First-principles data

crystal  symmetry  system  functional  result
TiSnPt2S8  C2/m  uniaxial strain ∥ [001]: +1.6%, transverse dimensions constant  PBEsol  ΔE vs. the undeformed cell 1.147 meV/atom; uniaxial tensile stress (negative in compression) 1.258 GPa
Zr3Pt2NiGe3  P3m1  (11-20) plane strained biaxially by +1%  PET-OMAD-S (machine-learned potential)  atomic volume 18.6 Å³/atom